Within revPBE, the (110) surface of rock-salt TiN (Fm-3m) (8.9 Å film) is found to have a density of states within about 0.2 eV of the Fermi level of 0.394 states/eV per atom.